Calculated properties

orthorhombic PdNiCo6 [#25] by PET-OMat-S (machine-learned potential) => energy of mixing from Co3Ni and Co3Pd in the P-6m2 structure -0.394 meV/atom